Simulation summary

CeK₂Sc₂Se₆ [C2/m]
functional: HSE06
computed Eg: 1.94 eV